Calculated properties

transition-state theory on HSE06-D3(BJ)//r2SCAN+rVV10 gives tricarbonyl(trimethylenemethane)ruthenium adsorbed on a full inhibitor layer of acetylacetone (enol) (bound by Hacac + OH* → C5H7O2* + H2O; 2.0 per nm²) on a-TiO2 (4.1 OH/nm²) (at a gas pressure of 10 Pa, in a 1.46 nm² simulation cell) (remark: not checked against measurements; one patch of a glass that a learned potential made; with estimated vibrations) a log10 of the equilibrium fractional coverage by the intact molecule, ignoring reactions (250 °C) of -5.5. transition-state theory on r2SCAN+rVV10 gives RuO4 adsorbed on a full inhibitor layer of (dimethylamino)trimethylsilane (bound by SiMe3(NMe2) → SiC5H14N* + ½ H2; 1.9 per nm²), less one molecule per cell, on clean ruthenium (0001) surface (at a gas pressure of 10 Pa, in a 1.57 nm² simulation cell) (remark: not checked against measurements; with estimated vibrations) a log10 of the equilibrium fractional coverage by the intact molecule, ignoring reactions (250 °C) of 0.0. transition-state theory on r2SCAN+rVV10 predicts that MoO2Cl2 adsorbed on a full inhibitor layer of butanethiol (bound by BuSH → C4H9S* + H*; 0.7 per nm²) on dried amorphous SiO2, with strained, exposed Si and 1.4 free OH per nm² (1.45 nm² cell, gas at 10 Pa) (remark: not checked against measurements; one patch of a glass that a learned potential made; the slab has a lower form; with estimated vibrations) has a log10 of the equilibrium fractional coverage by the intact molecule, ignoring reactions (400 °C) of -7.9. transition-state theory on HSE06-D3(BJ)//r2SCAN+rVV10 predicts that RuO4 adsorbed on a full inhibitor layer of benzotriazole (bound by benzotriazole + NH2* → C6H4N3* + NH3; 3.4 per nm²), less one molecule per cell, on a-Si3N4 surface bearing 4.3 NH2 groups and 4.3 NH groups per nm² (at a gas pressure of 10 Pa, in a 1.16 nm² simulation cell) (remark: not checked against measurements; one patch of a glass that a learned potential made; the slab has a lower form; with estimated vibrations) has a log10 of the equilibrium fractional coverage by the intact molecule, ignoring reactions (250 °C) of -5.7. transition-state theory on optB88-vdW//r2SCAN+rVV10 gives MoCl5 adsorbed on a full inhibitor layer of butanethiol (bound by BuSH + OH* → C4H9S* + H2O; 3.0 per nm²) on hydroxylated monoclinic ZrO2(-111) facet bearing 4.5 bridging OH groups per square nanometer (at a gas pressure of 10 Pa, in a 1.33 nm² simulation cell) (remark: not checked against measurements; with estimated vibrations) a log10 of the equilibrium fractional coverage by the intact molecule, ignoring reactions (400 °C) of 0.0. transition-state theory on r2SCAN+rVV10 predicts that (2,4-dimethylpentadienyl)(ethylcyclopentadienyl)ruthenium adsorbed on a full inhibitor layer of pyridine (bound by pyridine → C5H4N* + ½ H2; 4.5 per nm²), less one molecule per cell, on TiN(100) (clean surface) (at a gas pressure of 10 Pa, in a 1.78 nm² simulation cell) (remark: not checked against measurements; its electronic state is in doubt; with estimated vibrations) has a log10 of the equilibrium fractional coverage by the intact molecule, ignoring reactions (250 °C) of -9.3. transition-state theory on rev-vdW-DF2//r2SCAN+rVV10 gives diethyl disulfide adsorbed on clean tungsten (110) surface (at a gas pressure of 10 Pa, in a 1.13 nm² simulation cell) (remark: this method missed its lab check on desorption; a lower, reacted state exists) a log10 of the equilibrium fractional coverage by the intact molecule, ignoring reactions (250 °C) of 0.0. transition-state theory on rev-vdW-DF2//r2SCAN+rVV10 predicts that MoO2Cl2 adsorbed on a full inhibitor layer of pyridine (bound by pyridine → C5H4N* + ½ H2; 4.7 per nm²) on clean copper (111) surface (at a gas pressure of 10 Pa, in a 1.48 nm² simulation cell) (remark: not checked against measurements; the adsorbed precursor is ionized, so this holds only at about one per cell; with estimated vibrations) has a log10 of the equilibrium fractional coverage by the intact molecule, ignoring reactions (400 °C) of -5.6. transition-state theory on rev-vdW-DF2//r2SCAN+rVV10 gives tricarbonyl(trimethylenemethane)ruthenium adsorbed on a full inhibitor layer of acetylacetone (enol) (bound by Hacac → C5H7O2* + ½ H2; 2.4 per nm²), less one molecule per cell, on bare Pt(111) (1.67 nm² cell, gas at 10 Pa) (remark: not checked against measurements; with estimated vibrations) a log10 of the equilibrium fractional coverage by the intact molecule, ignoring reactions (250 °C) of 0.0. transition-state theory on optB88-vdW//r2SCAN+rVV10 predicts that Mo(CO)6 adsorbed on a full inhibitor layer of methanesulfonic acid (bound by MeSO3H → CH3SO3* + ½ H2; 5.9 per nm²), less one molecule per cell, on bare Mo(110) (1.54 nm² cell, gas at 10 Pa) (remark: not checked against measurements; the reference layer relaxed to a lower form; with estimated vibrations) has a log10 of the equilibrium fractional coverage by the intact molecule, ignoring reactions (250 °C) of -7.6. transition-state theory on r2SCAN+rVV10 predicts that Mo(CO)6 adsorbed on a full inhibitor layer of (dimethylamino)dimethyl(octyl)silane (bound by SiMe2(nOct)(NMe2) + H* → SiC10H23* + C2H7N; 2.7 per nm²) on a-Al2O3 (7.2 OH/nm²) (at a gas pressure of 10 Pa, in a 1.11 nm² simulation cell) (remark: not checked against measurements; one patch of a glass that a learned potential made; the slab has a lower form; with estimated vibrations) has a log10 of the equilibrium fractional coverage by the intact molecule, ignoring reactions (250 °C) of -6.4. transition-state theory on ωB97M-V//r2SCAN+rVV10 predicts that diethyl disulfide adsorbed on amorphous HfO2 with 6.7 OH per nm² (1.19 nm² cell, gas at 10 Pa) (remark: not checked against measurements; one patch of a glass that a learned potential made) has a log10 of the equilibrium fractional coverage by the intact molecule, ignoring reactions (250 °C) of -1.2.